* monoclinic gallium oxide, Si–Li complex (Si_Ga–Li_Ga), charge 0, spin 1/2, on the Ga site with 4 O at a mean 1.84 Å and the Ga site with 4 O at a mean 1.84 Å, about C1 symmetry, nucleus: Ga with 4 O at 1.83 to 1.86 Å, 3.3 Å from the atom with the most spin: DD-PBE0 on HSE06 geometries nuclear quadrupole coupling constant (NQCC) of gallium-69 16.5 MHz, spin density integrated over the atom's Voronoi cell -0.002 electrons
* gallium nitride (GaN), Ir replacing Ga, charge +1, spin 1/2, about Cs symmetry, nucleus: Ga with 4 N at 1.94 to 1.98 Å, 3.26 Å from the atom with the most spin, mean of 2 alike: HSE nuclear quadrupole coupling constant (NQCC) of gallium-69 11.3 MHz, asymmetry parameter η 0.42, spin density integrated over the atom's Voronoi cell 0.005 electrons, Ns↑ − Ns↓ in the atom's PAW sphere 0.002 electrons, PAW-sphere p spin population of the atom 0.004 electrons, atomic d spin population ρd (PAW sphere) 0.001 electrons